Simulation summary

r2SCAN gives HfV₃Bi₂ in No. 63 (remark: doubtful) a mean distance from Hf to its 4 nearest neighbours of 2.777 Å.

PET-OMAD-S (machine-learned potential) gives a neutral Mo vacancy (VMo) (site 6 of 7) in W₂Mo₁₃ in No. 2 (30-atom simulation cell, Mo-rich chemical potentials) a formation energy of 3.11 eV.

HSE06 gives a substitutional O impurity at the C site (OC) (site 1 of 2) in Zr₈Al₂C₃N₃ in No. 164 (substituted fraction x = 1/9) a density of states within about 0.4 eV of the Fermi level of 0.274 states/eV per atom.

r2SCAN+SOC gives the (11-20) surface of Ba2PdGe in R3m (4.5 Å film) a density of states within about 0.2 eV of the Fermi level of 1.228 states/eV per atom.

rVV10 predicts that a substitutional W impurity at the Ca site (WCa) in K2NiF4-type C2S in No. 139 (substituted fraction x = 1/10) has a net spin moment of the cell of 1.999 μB and a largest spin moment on one atom of 1.419 μB.

HSE06 predicts that RbTmO₂ in No. 166 (remark: doubtful: the run may have ended in a false, metastable or unconverged electronic or spin state) has a calculated band gap of 0.00 eV.

HSE06 gives ScCuB in No. 63 a density of states within about 0.4 eV of the Fermi level of 0.257 states/eV per atom.

Stillinger-Weber (force field) gives Cd6Zn4Se2Te5S3 in Pm a volume of 27.5 Å³/atom.

WC gives a substitutional Se impurity at the Sb site (SeSb) in Ga₂Al₂P₃Sb in No. 6 (substituted fraction x = 1/4) a calculated widest gap near the Fermi level of 0.690 eV and a calculated gap between filled and empty levels of 0.000 eV.

PBEsol predicts that Fe₅MnCoNi₅ in No. 8 has a calculated band gap of 0.00 eV.

MS-B86bl predicts that a substitutional C impurity at the N site (CN) (site 3 of 3) in Ga₄Al₂N₅P in No. 146 (substituted fraction x = 1/10) (remark: doubtful: the moment doesn't fit the electron count, so bands are partly filled on this k-mesh) has a net spin moment of the cell of 0.750 μB and a largest spin moment on one atom of 0.164 μB.

r2SCAN predicts that a (010) slab of Sn₅Se₆ in No. 12 (film thickness 6.1 Å) (remark: doubtful) has a density of states within about 0.2 eV of the Fermi level of 0.323 states/eV per atom.

r2SCAN gives NaLiSeO₄ in No. 82 a formation energy of -1.53 eV/atom.

r2SCAN predicts that MgYSc₄ in No. 123 has a density of states within about 0.2 eV of the Fermi level of 1.545 states/eV per atom.

SevenNet-l3i5 (machine-learned potential) predicts that beta-tellurium(VI) oxide has a formation energy of -0.80 eV/atom. In the lab, it shows a formation enthalpy of -352 kJ/mol.

r2SCAN predicts that V₅Au in No. 10 has a bulk modulus of 198 GPa.

r2SCAN gives a (110) slab of Ti₃Te₄ in No. 12 (film thickness 10.7 Å) a density of states within about 0.2 eV of the Fermi level of 0.703 states/eV per atom.

HSE06 predicts that a (112̄0) slab of MoRhCo₂ in No. 156 (film thickness 8.0 Å) has a density of states within about 0.2 eV of the Fermi level of 0.438 states/eV per atom, a spin polarisation near the Fermi level of 12.02 % and a largest spin moment on one atom of 2.254 μB.

LDA predicts that a substitutional Cd impurity at the Ge site (CdGe) in inverse Heusler Fe₂CoGe (substituted fraction x = 1/8) has a density of states within about 0.4 eV of the Fermi level of 0.832 states/eV per atom, a spin polarisation near the Fermi level of -13.94 %, a net spin moment of the cell of 37.68 μB and a largest spin moment on one atom of 2.565 μB.

PET-OMat-S (machine-learned potential) predicts that Ti₂Se₃ in No. 11 has a volume of 20.6 Å³/atom.

HSE06 gives a (100) slab of K2NiF4-type distrontium titanate (film thickness 5.8 Å) a mean distance to the nearest neighbour of 2.084 Å, a distance between the film's outermost nuclei of 4.040 Å and a shortest distance between two atoms of 1.854 Å.

mBEEF predicts that a (010) slab of AgGa₂Al₃ in No. 12 (film thickness 8.7 Å) (remark: doubtful) has a density of states within about 0.2 eV of the Fermi level of 0.334 states/eV per atom.

PBEsol gives Sc₂Pd₂Pb in No. 127 a density of states within about 0.4 eV of the Fermi level of 0.519 states/eV per atom.

HSEsol gives a neutral Ta-on-Ir antisite in Ta4IrC2 in Cmcm (42-atom cell) a density of states within about 0.4 eV of the Fermi level of 0.368 states/eV per atom.

PBEsol gives a neutral O vacancy (3-fold site) in Hg2WO4 in C2/c (28-atom cell) (remark: doubtful: the result may have an error that comes from the set-up or the analysis) a mean outward shift of the defect site's first shell of neighbours of 0.132 Å.

HSE06 gives a neutral Si self-interstitial (Siᵢ) in IrPtSi in No. 216 (relative to the pure elements, supercell of 48 atoms) (remark: doubtful: it includes the strain energy of another functional's geometry) a formation energy of -0.35 eV.

LDA predicts that a two-dimensional (2D) nanosheet of VNi₂Te₃ in No. 11 (1-layer) has a density of states within about 0.2 eV of the Fermi level of 0.657 states/eV per atom.

PBEsol predicts that a substitutional Ni impurity at the Al site (NiAl) (11-fold site) in δ-Pd₂Al₃ (substituted fraction x = 1/27) (remark: doubtful) has a substitution energy of 1.58 eV.

r2SCAN gives a substitutional Hf impurity at the Zr site (HfZr) in MgZrPtAg in No. 216 (substituted fraction x = 1/8) a substitution energy of 0.07 eV.

HSE06 predicts that the (101) surface of NiSe in P42/mnm (9.3 Å film) has a density of states within about 0.2 eV of the Fermi level of 0.470 states/eV per atom.

WC predicts that ullmannite-type IrBiS has a calculated widest gap near the Fermi level of 0.819 eV and a calculated gap between filled and empty levels of 0.819 eV.

LDA predicts that a neutral Y vacancy (VY) in YRuZn₄ in No. 216 (relative to the pure elements, supercell of 24 atoms) (remark: doubtful: it includes the strain energy of another functional's geometry) has a formation energy of 4.85 eV.